Relaxed structures from a DFT study of the aqueous cleavage of the Sn-O bond of Sn(OH)3-OGa(OH)2(H2O) (a cluster model of an oxide of In, Ga, Zn or Sn, such as IGZO or ITO) by H2O2 (keeping its O-O bond); 3 further explicit waters

They can include metastable forms and fragments. Learned potentials proposed many of the starting structures.

An intermediate (1 Ga, 15 H, 12 O and 1 Sn atoms, singlet), relaxed in B3LYP-D4 in a continuum of water:
29
pbc="F F F"
O 1.113 -3.639 -0.809
Ga 0.969 -1.828 -0.968
O 2.272 -0.883 -0.021
O 0.932 -0.976 -2.621
O -0.67 -1.17 -0.202
Sn -1.239 0.839 0.098
O -1.46 2.83 0.277
O -1.412 0.374 2.101
O -3.096 0.589 -0.612
O 1.102 1.136 2.257
O 1.002 1.13 0.82
O 1.591 2.966 -1.299
O -1.567 -2.328 2.055
O -0.287 1.16 -1.818
H 0.475 -4.101 -1.374
H 2.682 -1.399 0.69
H 0.449 -1.478 -3.295
H 0.162 0.345 -2.238
H -0.628 3.254 0.541
H -2.022 0.979 2.552
H -3.296 -0.353 -0.733
H 0.186 0.812 2.499
H 1.59 0.31 0.531
H 2.439 2.828 -1.75
H 1.713 2.587 -0.407
H -1.58 -1.381 2.338
H -0.86 -2.74 2.575
H 0.421 1.869 -1.753
H -0.98 -1.728 0.565

An intermediate (1 Ga, 15 H, 12 O and 1 Sn atoms, singlet), relaxed in B3LYP-D4 in a continuum of water:
29
pbc="F F F"
O 2.323 -0.346 -0.233
Ga 1.02 -1.437 -1.026
O 1.277 -2.92 -2.083
O 0.846 -2.579 0.71
O -0.703 -0.64 -0.68
Sn -1.261 1.419 -0.331
O -3.168 1.03 -0.873
O -1.334 0.887 1.665
O -0.42 1.739 -2.166
O 1.111 1.84 1.787
O 0.988 1.725 0.355
O 1.066 -0.272 -2.725
O -0.457 -1.435 2.654
O -1.529 3.404 -0.02
H 1.581 0.896 0.132
H 1.381 -3.732 -1.566
H 0.421 -3.444 0.585
H 0.359 -2.134 1.479
H -3.267 0.112 -1.171
H -2.042 1.347 2.143
H -0.008 2.616 -2.219
H 0.221 1.483 2.065
H 2.68 -0.739 0.577
H 1.963 -0.026 -2.999
H 0.547 0.594 -2.583
H -0.811 -0.569 2.311
H 0.122 -1.201 3.395
H -1.677 3.595 0.92
H -1.231 -1.213 -0.101

The products' complex (1 Ga, 15 H, 12 O and 1 Sn atoms, singlet), relaxed in B3LYP-D4 in a continuum of water:
29
pbc="F F F"
O -0.217 -4.41 1.505
Ga 0.118 -2.788 0.693
O 1.502 -2.919 -0.536
O -1.402 -2.056 -0.129
O 0.813 -1.489 1.869
Sn 0.441 1.441 -0.818
O -0.255 3.005 0.269
O -1.341 0.474 -0.1
O 1.543 0.61 0.812
O 1.95 -0.741 -1.961
O 0.614 -0.188 -2.051
O -0.886 2.194 -2.486
O -1.741 1.813 2.197
O 2.063 2.342 -1.619
H -1.074 -4.415 1.958
H 1.368 -3.649 -1.159
H -2.228 -2.403 0.239
H 2.143 3.257 -1.305
H -1.817 2.338 -2.238
H -1.62 0.804 0.796
H 2.491 0.514 0.622
H 1.792 -1.569 -1.411
H 0.209 -1.276 2.597
H -1.375 -0.564 -0.104
H -0.905 1.624 -3.275
H 0.43 3.682 0.391
H -2.615 2.218 2.305
H -1.214 2.462 1.668
H 1.21 -0.312 1.271

The products' complex (1 Ga, 15 H, 12 O and 1 Sn atoms, singlet), relaxed in B3LYP-D4 in a continuum of water:
29
pbc="F F F"
O -3.088 -0.341 -2.539
Ga -1.961 -0.157 -1.097
O -1.013 -1.584 -0.315
O -1.668 1.474 -0.229
O -3.611 -0.636 0.262
Sn 2.164 0.355 0.96
O 2.211 1.141 2.826
O 0.254 -0.524 1.668
O 3.149 -1.357 1.447
O 1.575 -1.83 -0.989
O 1.721 -0.391 -0.971
O 0.751 1.958 0.388
O -0.37 0.222 -2.328
O 3.652 1.545 0.25
H -3.989 -0.573 -2.27
H -1.573 -2.337 -0.073
H -2.244 1.599 0.539
H 4.018 1.183 -0.572
H 1.098 2.523 -0.323
H 0.396 -1.168 2.382
H 2.926 -2.026 0.778
H 0.604 -1.93 -0.788
H -4.343 0.004 0.256
H -0.283 -0.999 0.943
H -0.231 1.736 0.142
H 3.05 1.607 2.964
H -0.356 1.125 -2.684
H 0.502 0.088 -1.82
H -3.34 -0.709 1.192

The reactants' complex (1 Ga, 15 H, 12 O and 1 Sn atoms, singlet), relaxed in B3LYP-D4 in a continuum of water:
29
pbc="F F F"
O -0.688 -2.382 -1.594
Ga -0.569 -1.812 0.433
O -1.569 -3.262 0.951
O 1.298 -1.695 0.262
O -1.21 -0.077 -0.063
Sn -0.337 1.883 0.258
O -0.817 1.441 2.21
O 0.775 3.542 0.662
O -0.613 -1.123 2.381
O 2.171 -0.946 -2.165
O 0.894 -0.598 -2.739
O 1.629 0.855 0.705
O 0.244 1.692 -1.706
O -2.132 2.763 -0.106
H -0.17 -1.724 -2.145
H -1.706 -3.874 0.214
H 1.794 -2.303 0.829
H -2.167 3.085 -1.02
H 1.602 -0.149 0.588
H -1.586 -2.411 -1.962
H 0.155 -1.398 2.908
H 1.917 -1.307 -1.268
H -1.637 -0.097 -0.933
H 0.198 4.321 0.699
H -0.652 -0.104 2.423
H -0.281 1.967 2.824
H 0.872 2.393 -1.943
H 0.675 0.308 -2.326
H 1.912 1.013 1.621
